DFT results

[r2SCAN+rVV10] R-3m Ca2AsI(0001) grown on F-43m GaN(110), fit 2: work of interfacial separation = 0.313 J/m², shortest interfacial contact distance = 2.79 Å, potential step due to the interface dipole = -0.857 eV
[r2SCAN with HSE06 band edges] CdW on amorphous ZrO2 (remark: a learned potential made the glass; doubtful): Schottky barrier Φp = 3.95 eV
[r2SCAN+rVV10] P6/mmm YGa2(0001) on P-31m SrSb2O6(10-11) (remark: this method failed a lab check: work of separation): work of interfacial separation = 4.37 J/m²
[r2SCAN+rVV10] P42/ncm AuI(001) grown on Pnma MoO3(100): work of interfacial separation = 0.195 J/m², shortest interfacial contact distance = 3.05 Å, potential step due to the interface dipole = -1.62 eV
[HSE06 + spin-orbit coupling] interface of Al0.75In0.25N with In0.25Al0.375Ga0.375N grown on ZnO(0001): theoretical energy gap of Al0.75In0.25N = 3.56 eV
[r2SCAN+rVV10 with HSE06 band edges] 1L-MoTe2/1L-PtSeTe (remark: this method failed a lab check: barrier for holes): valence band offset Ev(PtSeTe) − Ev(MoTe2) = 0.301 eV
[r2SCAN+rVV10] P42/mnm SnO2(110) grown on Fm-3m Mg2Si(110): work of interfacial separation = 1.75 J/m², shortest interfacial contact distance = 1.79 Å, potential step due to the interface dipole = 1.48 eV
[r2SCAN+rVV10] Pnma Sb2S3(100) grown on P4/nmm WO3(001): work of interfacial separation = 0.181 J/m², shortest interfacial contact distance = 2.76 Å, potential step due to the interface dipole = -1.17 eV
[r2SCAN+rVV10 with HSE06 band edges] F-43m InP(110) on P4/nmm LaSF(101), fit 4: valence band offset Ev(InP) − Ev(LaSF) = 1.25 eV, conduction band offset Ec(InP) − Ec(LaSF) = 0.275 eV
[r2SCAN+rVV10] P42/n Nb3Si(100) grown on R-3m PtCoO2(0001): work of interfacial separation = 6.07 J/m², shortest interfacial contact distance = 2.28 Å, work function difference (Nb3Si minus PtCoO2) = -0.922 eV
[r2SCAN+rVV10 with HSE06 band edges] Fdd2 PtF4(010) on R-3c Al2O3(0001), fit 2: valence band offset Ev(PtF4) − Ev(Al2O3) = -0.0541 eV, conduction band offset Ec(PtF4) − Ec(Al2O3) = -4.95 eV
[r2SCAN+rVV10] 1L-WSTe/1L-MoS2: areal binding energy = 18.5 meV Å⁻², interlayer distance d = 3.67 Å, interface dipole barrier = -0.160 eV